Simulation summary

the reaction COH* → CO* + H* on Ni/Si-terminated NiSi(111); RPBE//rev-vdW-DF2 (remark: not checked against measurements); reaction energy with each species adsorbed separately -1.10 eV
amorphous Si28B24N54C8H10 cell representing SiBCN with 8 at.% H, reaction B-N + NH3 → B-NH2 + H-N of one molecule with one B-N bond, single site chosen for low TS energy: bond length 1.46 Å, attacked B bound to 1 N and 2 C, leaving N bound to 1 B and 2 Si at 98° and 130° to the reacting bond; rev-vdW-DF2 on r2SCAN+rVV10 geometries (remark: the same calculation in r2SCAN+rVV10 missed its lab check on reaction energies; the glass is a bond-switching model; this glass's gap and easiest reactions may be those of defects; the attacked bond doesn't fully break); energy of reaction from the separated gas molecule and glass, negative when energetically favored -0.59 eV